Density: theory against experiment

cubic Rb3Bi: measured: 4.27 g/cm³ (cubic, X-ray density) | calculated: DFT (r2SCAN) 4.24 g/cm³; DFT (PBEsol) 4.364 g/cm³; r2SCAN+rVV10 4.4 g/cm³; hybrid DFT (HSE06) 4.178 g/cm³
PrZn11 (I41/amd): measured: 7.35 g/cm³ (BaCd11 type, X-ray density, X-ray powder diffraction) | calculated: DFT (r2SCAN) 7.65 g/cm³
Al7C3N3 (P63mc): measured: 3.046 g/cm³ | calculated: DFT (PBEsol) 3.07 g/cm³; DFT (r2SCAN) 3.08 g/cm³
Ba3SiS5 (Pnma): measured: 4.04 g/cm³ (X-ray diffraction) | calculated: DFT (r2SCAN) 4.04 g/cm³; r2SCAN+rVV10 4.12 g/cm³